According to scalar-relativistic ωB97M-V, an isolated pair of neutral N and Re atoms (lowest electronic state found, head-on collision, by centre-of-mass energy) (remark: not checked against measurements; lacks spin-orbit coupling, which matters here) has a distance of closest approach (at 1 eV) of 1.309 Å, a distance of closest approach (at 3 eV) of 1.273 Å, a distance of closest approach (at 10 eV) of 1.185 Å, a distance of closest approach (at 30 eV) of 1.046 Å and a distance of closest approach (at 100 eV) of 0.851 Å.

According to transition-state theory on r2SCAN-D4//PBE0-D3(BJ), the gas-phase reaction V(NtBu)(OiPr)3 → V(NtBu)H(OiPr)2 + Me2CO (remark: not checked against measurements; the saddle lies below the separated products) has a log10 of the high-pressure rate constant in s⁻¹ (200 °C) of -6.4, a log10 of the high-pressure rate constant in s⁻¹ (300 °C) of -2.8 and a log10 of the high-pressure rate constant in s⁻¹ (400 °C) of -0.3.